compound	symmetry	theory	optical absorption threshold at 10 per micron [eV]	R(589 nm) [%]	n(589 nm)	extinction coefficient κ (λ = 589 nm)	n(193 nm)	extinction coefficient κ (λ = 193 nm)
CdGe2Br6	#12	r2SCAN+rVV10	3.486	18.85	2.535	0.000	1.297	2.062